We ran TM on the (100) surface plane of tetragonal BaAg2Zn2 (I4/mmm) (7.1-Å-thick slab) and found that its work function is 3.23 eV.

We ran r2SCAN on the (100) surface plane of tetragonal MnIr2Co (I-4m2) (7.3-Å-thick slab) (remark: doubtful) and found that its work function is 4.77 eV.

We ran HSEsol on the (11-20) surface of TiIrGe (P-6m2) (10.6 Å film) and found that its work function is 4.72 eV.

We ran r2SCAN on the (11-20) surface plane of rhombohedral WCo (R-3m) (4.0-Å-thick slab) and found that its work function is 4.07 eV.

We ran TASK on a thin (001)-oriented layer of CoNi2Al2 (slab thickness of about 7 Å, indexed in the ordered cell, Ni atoms nearest the surface replaced with Cu) and found that its work function is 4.23 eV.

When the (110) surface plane of orthorhombic SrAuAg (Pnma) (6.0-Å-thick slab) is calculated with SG4, the work function is 3.32 eV.

We ran HSE06 on the (100) surface plane of orthorhombic Ir2Si (Pnma) (13.1-Å-thick slab) and found that its work function is 4.92 eV.

We ran BLYP on a (010) film of Pt5In (about 12 Å thick, with Ag for the outermost Pt) and found that its work function is 3.72 eV.

When the (110) surface plane of tetragonal Pd2NiAu (P4/mmm) (7.9-Å-thick slab) is calculated with GAM, the work function is 4.88 eV.

We ran LDA on the (110) surface of Hf5CoZn4 (P4/mmm) (6.8 Å film) and found that its work function is 3.96 eV.

When the (10-10) surface plane of hexagonal Sc6PtTe2 (P-62m) (20.1-Å-thick slab) is calculated with PBEsol, the work function is 3.36 eV.

We ran r2SCAN on the (110) surface of Ag9Cu (Pmmm) (9.3 Å film) and found that its work function is 4.38 eV.